Computed values

formula & case & functional & remark & result \\
\hline
interstitial H near the interface of GeO2 on Ge(001) & 7.7 Å into the Ge from interface 2, bonded to 2 Ge at charge +1, bonded to 1 Ge at charge -1 & DFT-HSE06 & one site in one model; a metastable level; this method missed its lab check & (+1/0) charge transition level above the Ge VBM 0.47 eV; (+1/0) charge transition level below the CBM of Ge 0.20 eV; E$_{t}$ − E$_{v}$ (+1/0), a-GeO$_{2}$ 3.66 eV; E$_{C}$ − E$_{t}$ (+1/0, a-GeO$_{2}$) 1.52 eV \\
H interstitial close to the Ge(001)/Al$_{2}$O$_{3}$ interface & 4.6 Å into the amorphous Al2O3 from interface 1, the upper (001) face of Ge against Al2O3, bonded to 1 O at charge +1, bonded to 2 Al at charge -1 & TASK & one site in one model; one charge is only metastable; includes a wider rearrangement of the stack; the same calculation in HSE06 missed its lab check & (+1/-1) charge transition level above the Ge VBM 1.77 eV \\